With PBEsol on r2SCAN+rVV10 geometries, we obtain for H substituting for O at the 180° domain wall on (100) in ferroelectric orthorhombic (Pca2_1) HfO2 (with the tetragonal pattern reversed and the polar layers in register, charge +1, defect at (0.25, 0.75, 0.25) of the non-polar parent's cell, 3-fold O site, one defect per 51 Å² of wall, wall moving with oxygen crossing the cation plane) (remark: not checked against measurements) a barrier for the same area of wall without the defect of 0.103 eV.
With r2SCAN on r2SCAN+rVV10 geometries, we obtain for W in place of Hf at the 180° domain wall on (100) in polar orthorhombic (Pca21) Hf0.5Zr0.5O2 (with the tetragonal pattern reversed and the polar layers in register, cations ordered in planes that alternate along c, charge +2, defect at (0, 0, 0) of the non-polar parent's cell, one defect per 51 Å² of wall, wall moving with oxygen crossing the cation plane) (remark: not checked against measurements) a barrier for the same area of wall without the defect of 0.105 eV.
With r2SCAN on r2SCAN+rVV10 geometries, we obtain for F substituting for O at the 180° domain wall on (010) in ferroelectric orthorhombic (Pca2_1) HfO2 (with the tetragonal pattern kept and the polar layers in register, charge +1, defect at (0.25, 0.75, 0.25) of the non-polar parent's cell, 3-fold O site, one defect per 53 Å² of wall, wall moving with oxygen staying in its cation tetrahedron) (remark: not checked against measurements) a barrier for the same area of wall without the defect of 0.282 eV.
With r2SCAN+rVV10, we obtain for Fe_Ti–V_O at the 180° (100) DW in t-PbTiO3 (with a and b clamped to SrTiO3, charge +1, defect at (0.5, 0.5, 0.5) and (0.5, 0.5, 0) of the non-polar parent's cell, one defect per 65 Å² of wall, wall moving held flat) (remark: not checked against measurements) a barrier for the same area of wall without the defect of 0.317 eV.